Calculated properties

We ran HSE06 on the (101) surface of Ru3VGe2 in P4/mmm, No. 123 (11.3 Å thick) and found that its calculated energy gap is 0.00 eV.
When the (100) surface of TiZnBaSe4 in P4/nbm, No. 125 (4.1 Å thick) is calculated with r2SCAN, the calculated energy gap is 2.20 eV.
When the (10-10) surface of Al2Fe3Si in P63/mmc, No. 194 (12.4 Å thick) is calculated with HISS, the calculated energy gap is 0.00 eV.
We ran PBEsol on the (010) surface of Al2NiRu2Nb in Amm2, No. 38 (8.4 Å thick) and found that its calculated energy gap is 0.00 eV.
When VRh2 in Fmmm is calculated with HISS+SOC, the calculated energy gap is 0.00 eV.
When MnCuYTe3 in Cmcm, No. 63 is calculated with HSE06 (remark: doubtful), the calculated energy gap is 0.42 eV.
We ran HSE06 on the (11-20) surface of Ga2Au2HfBa in P-6m2, No. 187 (8.9 Å thick) and found that its calculated energy gap is 0.00 eV.
When the (100) surface of CuLaO3 in Pbcm, No. 57 (8.0 Å thick) is calculated with HISS, the calculated energy gap is 2.74 eV.
When Pd8Cr in I4/mmm, No. 139 is calculated with HSE03 (remark: not the ground state), the calculated energy gap is 0.00 eV.
When the (100) surface of BaCoSi2 in Pmmn (9.7 Å film) is calculated with HSE06, the calculated energy gap is 0.00 eV.
We ran LDA on ordered ScTe0.5Se0.5 in P63/mmc, No. 194 and found that its calculated energy gap is 0.00 eV.
We ran HSEsol on the (110) surface of Al3Co2Rh in P4/mmm, No. 123 (4.1 Å thick) and found that its calculated energy gap is 0.00 eV.
We ran PBEsol on Sn2NiPt in P4mm, No. 99 and found that its calculated energy gap is 0.00 eV.
We ran HISS+SOC on a 2D form of UO2F2 (uranyl difluoride) in R-3m, No. 166 (layer count 4) and found that its calculated energy gap is 5.95 eV.
We ran PBEsol on Pt5MnP in P4/mmm, No. 123 and found that its calculated energy gap is 0.00 eV.
When the (110) surface of Nb8Au in I4/mmm (6.8 Å film) is calculated with PBEsol, the calculated energy gap is 0.00 eV.